Within r2SCAN+U shifted to the HSE06 gap, denningite-type MnTe2O5 is found to have a RI at 589 nm (polarization ⊥ c) of 2.00 and a nc(589 nm) of 2.17.
Ni3ZnB (P6_3/mmc) was studied in DFT-r2SCAN, where its average volume per atom equals 10.3 Å3/atom.
YMgZn4 (P6/mmm) was studied in DFT-r2SCAN, where its λ_dip (reflectance) equals 580 nm and its dip reflectivity R_dip equals 45 %.
Within DFT-r2SCAN, YNiAs (P-6m2) is found to have a Fermi-level DOS projected onto Y 4d orbitals (per eV per Y atom) of 0.60, a Fermi-level DOS projected onto Ni 3d orbitals (per eV per Ni atom) of 0.46, a Fermi-level DOS projected onto As 4s orbitals (per eV per As atom) of 0.009 and a Fermi-level DOS projected onto As 4p orbitals (per eV per As atom) of 0.21.